DFT results

With r²SCAN+rVV10 + harmonic transition-state theory on rescaled rev-vdW-DF2 geometries and vibrations, we obtain for outward N diffusion at the mixed Mo/Si-terminated (110) surface of tetragonal MoSi2 (weakest-bound N_ads of 5 per cell (9.3 atoms nm⁻²), starting 2.15–4.3 Å below the surface and ending in the first 2.15 Å below it, both at minimum-energy sites, coadsorbates staying on the surface) (remark: not checked against measurements; the layer reconstructs the surface, and other reconstructions may be lower) a lg(k/s⁻¹) at 200 °C of 4.5, a lg(k/s⁻¹) at 300 °C of 6.0 and a lg(k/s⁻¹) at 400 °C of 7.1.

With r²SCAN, we obtain for Si-terminated CoSi2(111)/Si-terminated 3C-SiC(111) coincidence interface with S on the Co site (most compressed Co site substituted (one solute per 1.10 nm²), 9:13 commensurate cells, misorientation 13.9°, SiC strains 1.5% and 1.5%) (remark: not checked against measurements; an idealized interface, with no sites tried inside the SiC) a solute segregation energy, referenced to a substitutional site in bulk CoSi2 (negative values favour segregation) of 0.78 eV.